{"compound": "tetragonal Ru2PtNi2Al5", "space_group": "P4/mmm, No. 123", "method": "PET-OMat-S (machine-learned potential)", "volume per atom [Å³/atom]": 13.2}